DFT results

Within HISS, V_O–N complex near the a-SiO2/a-InGaZnO4 interface, model 2 (z = 0.5 Å into amorphous InGaZnO4, with z = 0 at interface 2) (remark: one site in one model; the defect moves or rebonds away from this site; a lower structure may be missing; not checked against measurements) is found to have a binding energy with respect to atomic N (positive = exothermic binding) at E_F = E_C of amorphous InGaZnO4 of 6.10 eV. Within HSE06 on r²SCAN geometries, an H atom (of a hydroxyl; nearest O at 0.979 and 1.86 Å; its O has Ga at 1.95 Å (which has 4 O), Zn at 2.02 Å (4 O), Zn at 2.25 Å (5 O)) at interstitial H (charge -1; as a hydroxyl; nearest metals Ga at 2.3 Å, Zn at 2.5 Å, Zn at 2.5 Å, Zn at 2.5 Å and Ga at 2.6 Å) in amorphous oxide with a metal composition of In:Ga:Zn = 4:2:3 (remark: such values missed their lab check, which had only other elements; a learned potential made the glass; it may ionize in a larger cell; metals trap two of the electrons, and in HSE06 such forms are almost never as stable as charge +1) is found to have a NQCC C_Q for ²H of 0.253 MHz and a η (EFG) of 0.03. an adlayer of vtms on Cu(111) (0.9 nm² cell, vtms: vinyltrimethylsilane, SiC5H12) was studied in rev-vdW-DF2 (remark: not checked against measurements; at best metastable in rev-vdW-DF2), where its coverage-averaged adsorption energy at 3.3/nm², per adsorbate, negative when stable equals -0.34 eV. A Ga atom (bonded to 5 O at 1.80 to 2.34 Å) in a-In-Ga-O (cation ratio In:Ga = 1:2) (melt-quench model no. 2, without defects) was studied in LAK on r²SCAN geometries (remark: such values missed their lab check; a learned potential made the glass; the sign means little, as η is near 1), where its ⁷¹Ga quadrupolar coupling constant C_Q equals 24.1 MHz. W at the Cu/β-Si3N4 coincidence phase boundary, (111) plane of Cu against (0001) plane of β-Si3N4 (one solute per 0.50 nm² of interface, lattice-matched at 9:1 surface cells with a 0° twist, mismatch strain of -0.3% and -0.3% taken up by Si3N4) was studied in DFT (PBEsol) (remark: not checked against measurements; an idealized interface, with no sites tried inside the Si3N4), where its ΔE_seg for the most stable segregation site, bulk Cu substitutional reference (negative = attractive) equals -0.48 eV. Within HSE06 hybrid DFT, a vacancy of La next to a vacancy of O in hexagonal La2O3 in P-3m1 (in its lowest form at each charge) (remark: the supercell may bias an open shell's anisotropy; not checked against measurements) is found to have a slope of defect formation energy vs. (001) biaxial tensile strain, charge state -2, Fermi level at VBM of -101 meV/%, a strain derivative of the defect formation energy for uniaxial stress along [100] (tensile strain positive), charge state -2, E_F at the VBM, minimum over defect orientations of -24 meV/% and a strain coefficient of the formation energy (tension positive) for uniaxial loading along [100] with free lateral relaxation, most positive over orientations, charge -2, Fermi level at E_V of -4 meV/%. rock-salt GaN with 18.8% Zr substitution and 6.25% compensating cation vacancies (both per cation site) (zero pressure, one Ga36Zr9N48 SQS) was studied in r²SCAN+rVV10, where its mean Bader charge on Ga atoms equals 1.71 e, its mean Bader charge on Zr atoms equals 2.40 e and its mean Bader charge on N atoms equals -1.73 e. Within rev-vdW-DF2//r²SCAN+rVV10, the reaction Hf(MeCp)2Me(OMe) → C14H19HfO* + H* (by C-H scission; Hf(MeCp)2Me(OMe) = methoxo(methyl)bis(methylcyclopentadienyl)hafnium) at a full inhibitor layer of 3-hexyne (bound by hexyne → C6H9* + ½ H2; 3.2 per nm²) on clean ruthenium (0001) surface (supercell area of 1.57 nm²) (remark: not checked against measurements) is found to have a TS energy relative to separated reactants of 1.58 eV, an activation barrier relative to the adsorbed state of 2.22 eV and an increase in TS energy caused by the inhibitor, relative to the uninhibited surface, each at its best site of 3.30 eV. An O atom (bonded to 1 In, 1 Ga and 1 Zn; 2.73 Å from the defect) at interstitial H (charge -1; as H on metal; nearest metals Zn at 1.6 Å, In at 2.1 Å, Zn at 2.6 Å, Zn at 2.7 Å and Zn at 3.1 Å) in amorphous In-Ga-Zn oxide (In:Ga:Zn = 3:1:2) was studied in r2SCAN meta-GGA (remark: not checked against measurements; a learned potential made the glass; usually not the lowest form at this charge; without the cell's charged background, about 0.2 eV higher per unit of positive charge; with the core hole its sign may differ), where its initial-state contribution to the O 1s binding energy shift from the average over O atoms in the defect-free film equals -0.39 eV and its ΔE_B(O 1s, initial state) with respect to the same site in the defect-free cell equals 0.09 eV. Within r2SCAN meta-GGA, an O atom (bonded to 1 In and 2 Zn; 2.55 Å from the defect) at an O vacancy holding one H (charge -1; as H on metal; the missing O was bonded to 1 In, 1 Ga and 2 Zn; nearest metals Zn at 1.7 Å, Zn at 1.8 Å, Ga at 1.8 Å, In at 2.6 Å and Zn at 3.3 Å) in a-InGaZnO4 obtained at a quenching rate of 270 K ps⁻¹ (remark: such values missed their lab check; a learned potential made the glass; it may ionize in a larger cell; metals trap two of the electrons, and in HSE06 such forms are almost never as stable as charge +1) is found to have a ¹⁷O NMR quadrupolar coupling parameter C_Q of 3.29 MHz and a η (EFG) of 0.75. A C atom (in C3H6O; bonded to 3 H and C; one of 2 alike) of reacted acetone (inserted into a surface Si-Si bond) on Si(100)-(2×1), with one Cl on each dimer atom (coverage 0.85 per nm²) was studied in r²SCAN on r²SCAN+rVV10 geometries (remark: other products may be lower), where its Q_Bader of C (ground state) equals 0.00 e, its QTAIM charge of C in the presence of the core hole, including the hole's charge equals -1.14 e, its change in adsorbate Bader electron population from the ground state to the core-hole state (overestimates electron transfer) equals 0.24 and its max–min spread in initial-state C 1s chemical shifts among like atoms equals 0.18 eV. Ca at the In position in bixbyite In2O3 in Ia-3 (24d Wyckoff site, 6 O neighbors at an average of 2.19 Å, most favourable growth conditions, Δμ_Ca = -5.47 eV and Δμ_In = -2.98 eV relative to the elemental phases) was studied in r²SCAN with HSE06 band edges (remark: not checked against measurements), where its E_form at the VBM (q = -1) equals 2.94 eV and its formation energy (E_F = E_g/2) equals 1.64 eV. gaseous (SiCl3)2O (name: hexachlorodisiloxane) was studied in r²SCAN-D4//ωB97X-D3(BJ), where its adiabatic ionization potential equals 10.57 eV. the surface reaction Al(CH3CH(CH3)O)Cl(ads) → AlCl(ads) + CH3CH(CH3)O(ads) on Al-terminated γ-TiAl(110) was studied in harmonic transition-state theory on r²SCAN+rVV10//rev-vdW-DF2 (remark: the same calculation in rev-vdW-DF2 missed its lab check on barriers; the slab's lower magnetic state isn't used), where its log₁₀ of the forward rate constant k_f (s⁻¹) at 200 °C equals 4.7, its log₁₀ of the forward rate constant k_f (s⁻¹) at 300 °C equals 6.0, its log₁₀ of the forward rate constant k_f (s⁻¹) at 400 °C equals 7.0 and its log10 of the reverse rate coefficient in s⁻¹ per surface site at 300 °C, for unit coverages of the reacting species equals 9.1. the reaction Al(N(CH3)2)(C2H5)* → Al(C2H5)* + N(CH3)2* on Al/Sc-terminated Al3Sc(111) was studied in harmonic transition-state theory on r²SCAN+rVV10//rev-vdW-DF2 (remark: the same calculation in rev-vdW-DF2 missed its lab check on barriers; the saddle has no imaginary mode on a rigid slab), where its log₁₀ of the forward rate constant k_f (s⁻¹) at 200 °C equals 5.8, its log₁₀ of the forward rate constant k_f (s⁻¹) at 300 °C equals 7.1, its log₁₀ of the forward rate constant k_f (s⁻¹) at 400 °C equals 8.1 and its log10 of the reverse rate coefficient in s⁻¹ per surface site at 300 °C, for unit coverages of the reacting species equals 9.6. Within r²SCAN + a Boltzmann size-effect model, ε-Au3In ((111)-oriented top face, current direction [10-1], single-crystalline, specularity p = 0, a axis shorter than b) (remark: not checked against measurements; its bulk resistivity comes from a calculation that missed its lab check) is found to have a resistivity at 295 K for a film thickness of 5 nm of 20.1 micro-ohm cm, a resistivity at 295 K for a film thickness of 10 nm of 15.6 micro-ohm cm and a resistivity at 295 K for a film thickness of 20 nm of 13.3 micro-ohm cm. Within optB86b-vdW on r²SCAN geometries, Ag on Al's site in Ti2AlC in P63/mmc (remark: not checked against measurements) is found to have an Ag impurity formation energy, referenced to bulk Ag and bulk Al of 1.29 eV. Within r²SCAN+rVV10, the coincidence interface of NiAl(110) with Ru(0001) (matched at 8:15 surface cells, rotated by 30°, Ru strained by -0.2% and -2.2%) (remark: not checked against measurements; an idealized interface) is found to have a cleavage energy within the NiAl, with the interfacial NiAl layer remaining attached of 4.09 J/m^2. sphalerite-type Al0.75Sc0.25N with Zr occupying 18.8% of the cation sublattice and compensating vacancies occupying 6.25% of it (zero pressure, one Al24Sc12Zr9N48 SQS) was studied in HSE06 on r²SCAN+rVV10 geometries (remark: not checked against measurements), where its energy above the wurtzite phase equals 160.9 meV per formula unit. Within LAK + defect scattering theory, an Y antisite on the Al site in Al3Y in P6_3/mmc (remark: not checked against measurements) is found to have a direction-averaged residual resistivity per atomic percent in the dilute limit of 43.1 μΩ cm per at.%. A Si atom (bonded to 3 Cl and Si; one of 2 alike) of intact adsorbed Si2Cl6 on pristine α-Al2O3(0001) (θ = 0.73 nm⁻²) was studied in r²SCAN on r²SCAN+rVV10 geometries (remark: at best metastable, as a reacted form is lower), where its Q_Bader of Si (ground state) equals 2.20 e, its QTAIM charge of Si in the presence of the core hole, including the hole's charge equals 1.37 e and its change in adsorbate Bader electron population from the ground state to the core-hole state (overestimates electron transfer) equals 0.15. MoSi2-type Ti2Pd in I4/mmm (r2SCAN structure) was studied in PBEsol + Boltzmann transport with a constant mean free path (remark: not checked against measurements), where its transverse orbital magnetoresistance ratio averaged over three axes for field times mean free path of 100 T nm equals 0.51 %, its transverse orbital magnetoresistance ratio averaged over three axes for field times mean free path of 1000 T nm equals 19 %, its longitudinal orbital magnetoresistance Δρ/ρ at Bℓ = 100 T nm, averaged over three axes equals 0.32 % and its longitudinal orbital magnetoresistance Δρ/ρ at Bℓ = 1000 T nm, averaged over three axes equals 12 %. layered hexagonal (held flat) AlN with Ca on 16.7% of the cation sites and Zr on 16.7% of the cation sites (stress-free, one quasi-random Al32Ca8Zr8N48 cell) was studied in HSE06 on r²SCAN+rVV10 geometries (remark: not checked against measurements), where its highest occupied level relative to that of the wurtzite phase, aligned at the anions equals 0.38 eV and its CBM relative to wurtzite CBM (aligned at the anions) equals -0.55 eV. Within RPBE//rev-vdW-DF2, the bond scission of adsorbed SiBr2N(CH3)2 that gives N(CH3)2* and SiBr2* on Si-terminated WSi2(112) with the tetragonal crystal structure (remark: not checked against measurements) is found to have a reaction energy at infinite separation of the adsorbed species of -0.30 eV.